Simulation summary

Compound	Space group	System	Theory	Remark	Result	lab value
orthorhombic Zn₂BeCd₂Mg₃S₈	Cmm2	-	r2SCAN	-	ρ_calc 3.386 g/cc; average nearest-neighbor distance 2.338 Å; a-axis length 7.832 Å; unit-cell edge length b 7.842 Å; c lattice constant 11.08 Å; mean bond length at the Zn site for 4-fold coordination 2.356 Å	-
monoclinic BiSbTe₃	C2/m	freestanding sheet, 1-layer	PBE+D3(BJ)	-	ionization potential 5.10 eV	-
monoclinic Te₅Se(100) surface	C2	17.6 Å thick	PBEsol	-	electron affinity χ 4.54 eV	-
CdBiO2Br	P21/m	neutral Cd interstitial, 30-atom cell, from the pure elements	PBE	doubtful: it includes the strain energy of another functional's geometry	formation enthalpy 2.33 eV	-
B32 ZnLi	-	-	PBE	-	a-axis length 6.164 Å	a = 6.222 Å (NaTl type (B32))
tetragonal MnNbN	I4₁md	-	PET-OMat-S (machine-learned potential)	doubtful: it relaxed to a cell whose proportions differ from the given one's by over 8%	shear modulus (VRH average) 59.81 GPa; modulus of elasticity (Hill average) 154.0 GPa; elastic stiffness coefficient c11 358.9 GPa; elastic stiffness coefficient c12 140.3 GPa; elastic stiffness coefficient c13 74.23 GPa; elastic stiffness coefficient c33 88.32 GPa	-
orthorhombic ZnHgMgTe₃(100) surface	Imm2	4.5 Å thick	PBEsol	-	electron affinity χ 3.58 eV	-
tetragonal TiZrSr₂O₆(100) surface	I4/m	5.7 Å thick	PBE	-	average nearest-neighbor distance 2.025 Å; z_max − z_min of the slab's atomic positions 4.820 Å; shortest interatomic distance 1.781 Å	-
trigonal AlScYN₃(112̄0) surface	P3m1	8.0 Å thick	PBEsol	-	electron affinity χ 2.52 eV	-
HfNi	-	(010) film, about 15 Å thick	PBEsol	-	a-axis length 3.200 Å; unit-cell edge length b 4.018 Å; average nearest-neighbor distance 2.603 Å; thickness between the outermost atoms 12.34 Å	-
tetragonal CdMgCu₂Be₈	P4̄m2	Pd atom occupying a Cu lattice site, 1/8 substitution	PBE	doubtful	mean density of states in a window of roughly ±0.4 eV centred on EF 0.152 states/eV per atom	-
monoclinic NiPS₄	C2/m	freestanding sheet, 2-layer stack	rVV10	doubtful: differences from other cells or methods may come from unequal k-meshes, smearings or other settings	near-EF spin polarization 57.22 %	-
monoclinic Ga₃Se₂S	Cm	freestanding sheet, 1-layer	PBE+D3(BJ)	-	ΔHf -0.56 eV per atom	-
SnGe2	P3m1	Sb substituting for Sn (site 2 of 2), 1 in 8	PBEsol	-	mean density of states in a window of roughly ±0.4 eV centred on EF 0.151 states/eV per atom	-
orthorhombic NbTi₂N₃	Immm	-	r2SCAN	-	mean density of states in a window of roughly ±0.2 eV centred on EF 0.394 states/eV per atom	-
VSn2S2Se4	C2/m	-	PET-OMat-S (machine-learned potential)	doubtful: it includes the strain energy of another functional's geometry	ΔHf -0.39 eV per atom	-
trigonal MoW₂	P3̄m1	-	PBEsol	-	a-axis length 4.448 Å; c lattice constant 2.723 Å; ρ_calc 16.50 g/cc; average nearest-neighbor distance 2.722 Å; shortest interatomic distance 2.722 Å	-
triclinic Ga₃InP₃As	P1	neutral vacant Ga site (site 3 of 3), 32 atoms/cell	r2SCAN	-	average outward breathing displacement of the defect's nearest neighbours -0.123 Å; maximum host-atom displacement 0.176 Å	-
monoclinic NaSbO₂(001) surface	C2/c	8.7 Å thick	PBEsol	-	surface formation energy 0.45 J m-2	-
tetragonal NiRuGe₂	P4/mmm	-	PBEsol	-	ΔHf -0.18 eV per atom	-
NaLaAg2Zn2	Cm	(010) surface, 9.3 Å film	PBEsol	-	mean density of states in a window of roughly ±0.2 eV centred on EF 0.673 states/eV per atom	-
Ni2PI	Cm	(010) surface, 3.7 Å film	SevenNet-0 (machine-learned potential)	-	surface formation energy 0.35 J m-2	-
rhombohedral AlGa₃InP₅	R3m	-	PBEsol	doubtful	average electron effective mass 0.12 m_0	-
rhombohedral BAlAsSb(112̄0) surface	R3m	7.8 Å thick	r2SCAN	-	ionization potential 5.18 eV	-
orthorhombic NbTaAsP	Imm2	-	PBEsol	without LO-TO splitting	highest-frequency Γ mode without LO–TO splitting 382 cm^-1	-
Gd₂O₃	-	(0001)-oriented slab, thickness t ≈ 12 Å	PBEsol	-	ionization potential 5.85 eV	-
Sc4O3Se2S	C2	-	PBE	-	a-axis length 10.20 Å; unit-cell edge length b 5.978 Å; c lattice constant 6.475 Å	-
rhombohedral Sn₄S₅Se₃	R3m	Ga atom occupying a Sn lattice site (next to 4 S and 2 Se), 25% Ga doping	WC	-	theoretical E_gap (HOMO-LUMO) 0.000 eV	-
triclinic InZn₂AgSe₄	P1	neutral vacant In site, 32 atoms/cell	PBE	-	average outward breathing displacement of the defect's nearest neighbours -0.283 Å; maximum host-atom displacement 0.677 Å	-
orthorhombic BiLi₉Sb₂	Immm	-	SevenNet-l3i5+D3(BJ) (machine-learned potential)	-	shear modulus (VRH average) 20.03 GPa; modulus of elasticity (Hill average) 51.87 GPa; Γ-point frequency of the computational cell's topmost phonon branch 383.9 cm^-1; enthalpy of mixing ΔH_mix from the Fm3̄m end members Li₃Bi and Li₃Sb 1.101 meV/atom; VRH Poisson's ratio 0.295; longitudinal wave speed cL in a polycrystal 4.026 km/s	-
L11 CuPt(112̄0) surface	R3̄m	9.6 Å thick	r2SCAN	-	work function 4.86 eV	-
hexagonal Ir₃ThB₂	P6/mmm	-	rSCAN	-	theoretical band gap 0.00 eV	band gap = 0 eV (hP6 (CaCu5 type), a metal, no gap)